DFT results

| Crystal | Space group | Method | Remark | Magnetization M [μB per atom] |
|---|---|---|---|---|
| RhHf7Ti16O48 | P1, no. 1 | r²SCAN | the magnetic order is undecided | 0.01 |
| fluorite-type strontium chloride | Fm-3m, no. 225 | r2SCAN+rVV10 | - | 0.00 |
| ScZr2Si2 | P4/mbm | r²SCAN | the magnetic order is undecided | 0.16 |
| Zr3SnN2 | P6_3/mmc, no. 194 | r²SCAN | - | 0.00 |
| BaSn2O3 | C2/c, no. 15 | HSE | - | 0.00 |
| Cu8Au(BC4N4)7(CN)4 | P-42m, no. 111 | r²SCAN | - | 0.00 |
| RuNbO4 | C2/m, no. 12 | r²SCAN | the magnetic order is undecided | 0.17 |
| Mg5In2 | Ibam, no. 72 | r²SCAN | - | 0.00 |
| BaCrReO6 | P312, no. 149 | r²SCAN | - | 0.00 |
| VAg20Au15 | Pmm2 | r²SCAN | - | 0.10 |
| Ta4N5 | I4/m, no. 87 | LDA | - | 0.00 |
| AlTi2O5 | Cmcm, no. 63 | r2SCANh | - | 0.00 |
| Ba2BiF2 | I4/mmm, no. 139 | r²SCAN | - | 0.00 |
| Pt4Cu | I4/m, no. 87 | r²SCAN | - | 0.00 |
| Ba3NiTa2O9 | P-3m1 | r2SCAN+U | - | 0.00 |
| Bi25FeO39 | P1, no. 1 | r2SCAN+U | the magnetic order is undecided | 0.08 |
| Mg2AuZn | P2_1/m, no. 11 | r²SCAN | - | 0.00 |
| LaNi4Pt | Cmmm, no. 65 | r²SCAN | - | 0.29 |
| ZrGe3 | Cmcm | r²SCAN | - | 0.00 |
| Pt7Cd | Fm-3m, no. 225 | r²SCAN | - | 0.00 |
| epsilon-bismuth oxide | - | r2SCANh | - | 0.00 |
| Au2In2TeSe3 | C2, no. 5 | r2SCAN+rVV10 | - | 0.00 |
| Ag2CdGeTeSe3 | Cm, no. 8 | r2SCAN+rVV10 | - | 0.00 |
| WBe12 | I4/mmm, no. 139 | r²SCAN | - | 0.00 |